Calculated properties

r2SCAN+rVV10 predicts that the Pm-3m ScPt(110)/P6_3/mmc silver cobalt oxide (10-12) interface (remark: this method failed a lab check: work of separation) has an interface separation energy of 3.36 J/m2.

r2SCAN+rVV10 gives Im-3m Na(110) on P63/mmc Pt2B(10-10) an interface separation energy of 1.90 J/m2, a smallest cross-interface atomic separation of 2.84 angstrom and a contact potential across the interface of -2.53 eV.

r2SCAN+rVV10 gives the Fm-3m xenon(111)/F-43m indium phosphide (111)A interface, lattice match 4 an interface separation energy of 0.219 J/m2, a smallest cross-interface atomic separation of 4.18 angstrom and a potential step due to the interface dipole of -0.221 eV.

r2SCAN+rVV10 gives the Fm-3m niobium nitride (100)/C2/c Bi2Se3O10(110) interface (remark: this method failed a lab check: work of separation) an interface separation energy of 1.43 J/m2.

r2SCAN+rVV10 predicts that the R-3c gallium borate (10-11)/P4_2/mnm tin dioxide (100) interface has an interface separation energy of 0.994 J/m2, a smallest cross-interface atomic separation of 1.82 angstrom and a potential step due to the interface dipole of -0.551 eV.

r2SCAN+rVV10 gives C2/c PrNbO4(22-1) on R-3m RbTmS2(0001) an interface separation energy of 0.220 J/m2, a smallest cross-interface atomic separation of 2.99 angstrom and a potential step due to the interface dipole of 1.31 eV.

r2SCAN+rVV10 gives the R-3m LaCuO2(01-12)/P4/nmm BaZrN2(001) interface an interface separation energy of 0.576 J/m2, a smallest cross-interface atomic separation of 2.73 angstrom and a potential step due to the interface dipole of 0.988 eV.

r2SCAN+rVV10 gives the P4/nmm lithium hydroxide (001)/Pm-3m cesium lead fluoride (100) interface an interface separation energy of 0.476 J/m2, a smallest cross-interface atomic separation of 1.80 angstrom and a potential step due to the interface dipole of -0.155 eV.